Calculated properties

r2SCAN+rVV10 gives a dangling bond on a Si atom back-bonded to three Si, near the interface between SiO2 and Si-strained Si0.75Ge0.25(001) (0.8 Å into the Si0.75Ge0.25 from interface 2, total charge 0, reaction: Si-F + H2O → Si-OH + HF) (remark: one path at one site in one model; may include a change elsewhere in the stack; not checked against measurements) an initial-state energy E_IS referenced to the isolated neutral passivated dangling bond and H2O(g) of 0.20 eV, a transition state (TS) energy with the non-interacting neutral passivated defect and H2O gas molecule as the reference of 0.91 eV and a ΔE of the final state (reference: passivated site alone at q = 0 and free H2O) of 0.53 eV.